| Crystal | System | Method | Remark | Ionization potential [eV] |
|---|---|---|---|---|
| WSSe | 2D sheet, strained -1.6% along both in-plane axes | HSE06@PBE | doubtful | 5.9 |
| GaTe (gallium monotelluride) | 2D sheet, strained +2% along both in-plane axes | DFT-PBEsol | - | 5.3 |
| Ga4N3Cl3 | 2D sheet, uniaxial strain of +2% parallel to the shortest primitive vector | HSE06@PBE | doubtful | 7.5 |
| PtTe2 | sheet | DFT-PBE | - | 4.8 |
| MgSnS2 | 2D sheet | PBE+SOC | doubtful | 6.1 |
| SnAs2Se4 | sheet | hybrid DFT (HSE06) | doubtful: the step to a band edge, which was taken from another method's bands, may not hold here | 5.1 |
| ThTe2I2 | 2D sheet | DFT (r2SCAN) | - | 5.7 |
| GeBi2Se2Te2 | sheet | DFT-PBEsol | doubtful | 5.8 |
| MgCl2 (anhydrous magnesium chloride) | 2D sheet | DFT-PBE | - | 8.3 |
| InSe | sheet, -1.5% biaxial strain in its plane | DFT-PBE | - | 6.0 |
| ordered Al0.5In0.25Ga0.25Te0.25Se0.75 | 2D sheet, strained +2% along both in-plane axes | DFT (LDA) | doubtful | 6.0 |
| GeSb2Te4 (GST-124) | 2D sheet | DFT (LDA) | doubtful | 4.7 |
| InSbSeTe2 | 2D sheet, in the unit cell of BiSbSeTe2 | DFT (r2SCAN) | doubtful | 5.2 |
| SnO (tin(II) oxide) | 2D sheet | DFT (LDA) | - | 5.8 |
| Sn3Se4S2 | 2D sheet, uniaxial strain of +2% in the sheet plane, transverse to the shortest primitive vector, no Poisson relaxation | DFT-PBE | - | 6.3 |
| InGaS2 | sheet, +0.5% biaxial strain in its plane | hybrid DFT (HSE06) | doubtful | 7.0 |